Compound	System	Theory	Remark	Result
Hf-segregated Mo(001)/TiN(001) coincidence interface	0.79 nm² of interface per solute atom, surface cell ratio 8:9, relative rotation 45°, residual TiN strain -0.7% / -0.7%	RPBE	the same calculation in r2SCAN missed its lab check; an idealized interface, with no sites tried inside the TiN	Rice-Wang ΔW_sep per solute, solute retained on the cleaved Mo surface (< 0 embrittling) 0.34 eV
Ru on the Co sublattice at the Σ3 (112)[1-10] symmetric tilt GB of CaF2-type CoSi₂	solute concentration at the boundary of 1 atom/1.04 nm²	PBEsol	not checked against measurements; the fracture surfaces are metastable	Rice-Wang strengthening energy per solute atom (positive = strengthening, negative = embrittling), solute in its most stable site on either fracture surface 0.02 eV
P-segregated W(001)/TiN(001) coincidence interface	0.80 nm² of interface per solute atom, surface cell ratio 8:9, relative rotation 45°, residual TiN strain -0.2% / -0.2%	PBEsol	the same calculation in r2SCAN missed its lab check; an idealized interface, with no sites tried inside the TiN	Rice-Wang ΔW_sep per solute, solute retained on the cleaved W surface (< 0 embrittling) -1.73 eV
Al substituting for Co at the coincidence interface of Si-terminated CoSi2(111) with bcc Ta(110)	area per solute 1.22 nm², surface cell ratio 5:8, relative rotation 24.7°, residual Ta strain 0.5% / -1.5%	r2SCAN	this method missed its lab check; an idealized interface, with no sites tried inside the Ta; the conductor would break within itself first	Rice-Wang ΔW_sep per solute, solute retained on the cleaved CoSi₂ surface (< 0 embrittling) -1.09 eV; change in Griffith work of interfacial separation due to the solute, per unit area, solute on the CoSi₂ free surface after cleavage -0.14 J m⁻²
Mg occupying a Ni site at the coincidence-site-lattice Σ5 (310)[001] symmetric tilt boundary in fluorite NiSi₂	solute concentration at the boundary of 1 atom/0.92 nm²	RPBE	not checked against measurements; may depend strongly on the coverage; the fracture surfaces are metastable; the cut leaves faces that lie above the crystal's plain ones	Rice-Wang ΔW_sep per solute, no solute migration to a better surface site after cleavage (< 0 embrittling) -0.63 eV
As substituting for Si at the coincidence interface of B20 CoSi(001) with N-terminated TiN(111)	one solute atom per 1.15 nm², matched at 6:15 surface cells, rotated by 0°, TiN strained by 1.5% and -2.4%	RPBE	the same calculation in r2SCAN missed its lab check; an idealized interface, with no sites tried inside the TiN; the host has moments that may be an artifact; the interface was relaxed in a higher electronic state	Rice-Wang ΔW_sep per solute, solute retained on the cleaved CoSi surface (< 0 embrittling) -0.96 eV
sulfur at the coincidence-lattice interface of molybdenum (110) with the nitrogen-terminated (0001) face of WC-type TaN	1.05 nm² of interface per solute atom, surface cell ratio 15:14, relative rotation 0.4°, residual TaN strain 1.4% / -0.7%	r2SCAN	this method missed its lab check; an idealized interface, with no sites tried inside the TaN; the fracture surfaces are metastable; the host has moments that may be an artifact	Rice-Wang ΔW_sep per solute, solute retained on the cleaved Mo surface (< 0 embrittling) -4.25 eV; change in the Griffith work of interfacial separation due to the solute (solute on the Mo fracture surface) -0.65 J m⁻²
Bi solute at the Σ13 (431)/[-111] symmetrical tilt grain boundary of bcc Mo	solute concentration at the boundary of 1 atom/1.01 nm²	RPBE	only its sign in r2SCAN was checked against measurements	Rice-Wang ΔW_sep per solute, no solute migration to a better surface site after cleavage (< 0 embrittling) -2.45 eV
Ta at the Σ7 (111) twist grain boundary in fcc Cu	one solute atom per 1.16 nm²	RPBE	only its sign in r2SCAN was checked against measurements	Rice-Wang ΔW_sep per solute, no solute migration to a better surface site after cleavage (< 0 embrittling) 0.78 eV
interstitial O at the metastable form of the coincidence interface of IrAl(110) with O-terminated α-quartz SiO2(0001)	1.27 nm² of interface per solute atom, surface cell ratio 10:6, relative rotation 0°, residual SiO₂ strain 1.4% / -0.6%	PBEsol	the same calculation in r2SCAN missed its lab check; an idealized interface, with no sites tried inside the SiO2; the partner has distorted; the clean interface may be only metastable; the conductor would break within itself first; the fracture surfaces are metastable; the bare oxygen-rich face may have a lower form	Rice-Wang ΔW_sep per solute, solute retained on the cleaved IrAl surface (< 0 embrittling) -2.13 eV
Ti at a Σ = 13 (510)[001] symmetric tilt GB in face-centred cubic Al	solute concentration at the boundary of 1 atom/1.22 nm²	PBEsol	only its sign in r2SCAN was checked against measurements; may depend on the cell's size	Rice-Wang ΔW_sep per solute, no solute migration to a better surface site after cleavage (< 0 embrittling) 1.22 eV
As at the Cu(111)/TiN(111) coincidence interface with N-terminated TiN	0.66 nm² of interface per solute atom, surface cell ratio 4:3, relative rotation 30°, residual TiN strain -2.4% / -2.4%	PBEsol	the same calculation in r2SCAN missed its lab check; an idealized interface, with no sites tried inside the TiN	Rice-Wang ΔW_sep per solute, solute retained on the cleaved Cu surface (< 0 embrittling) -1.25 eV
Mn replacing Sc at the coincidence-site interface joining the (111) face of Al₃Sc to the Si-terminated (111) face of 3C-SiC	1.16 nm² of interface per solute atom, surface cell ratio 4:13, relative rotation 13.9°, residual SiC strain 4.1% / 4.1%	RPBE	the same calculation in r2SCAN missed its lab check; an idealized interface, with no sites tried inside the SiC; the conductor would break within itself first; includes a transfer of charge that parted faces wouldn't have	Rice-Wang ΔW_sep per solute, solute retained on the cleaved SiC surface (< 0 embrittling) 1.94 eV
Al substituting for Ni at the coincidence interface of Pnma NiSi(010) with two sheets of graphene	one solute atom per 1.13 nm², matched at 4:21 surface cells, rotated by 12.6°, graphene strained by 2.4% and 1%	rev-vdW-DF2	the same calculation in r2SCAN missed its lab check; an idealized interface, with no sites tried inside the graphene	W_sep(with solute) − W_sep(clean) per solute atom (Rice-Wang, solute on the graphene fracture surface) 2.40 eV